Computed values

According to DFT-HSE06, TaCr7 in I4/mmm has a density of states N(E) averaged over approximately E$_{F}$ ± 0.2 eV of 0.438 states/eV per atom. According to HSEsol+SOC, InSnSb in P3m1, No. 156 (+1.5% strain along [0001], no Poisson relaxation) has a density of states N(E) averaged over approximately E$_{F}$ ± 0.2 eV of 0.303 states/eV per atom, a ⟨v$_{F}$⟩ of 10.45 10⁵ m/s, an elastic strain energy of 1.210 meV per atom and a uniaxial stress σ (positive in tension) of 0.884 GPa. According to DFT (LDA), W$_{5}$Mo in P$\bar{3}$m1, No. 164 (in the unit cell of Ta$_{5}$Mo) has a density of states N(E) averaged over approximately E$_{F}$ ± 0.2 eV of 0.529 states/eV per atom. According to DFT-PBEsol, In$_{2}$GaBBi$_{2}$Sb$_{2}$ in Pmm2, No. 25 has a density of states N(E) averaged over approximately E$_{F}$ ± 0.2 eV of 0.141 states/eV per atom, a Hill-averaged shear modulus G$_{H}$ of 20.02 GPa, a Young's modulus (Voigt–Reuss–Hill average) of 52.58 GPa, a Poisson's ratio (Hill) of 0.313, a longitudinal sound velocity v$_{l}$ (polycrystalline) of 3.303 km s⁻¹ and a polycrystalline transverse sound velocity of 1.722 km s⁻¹.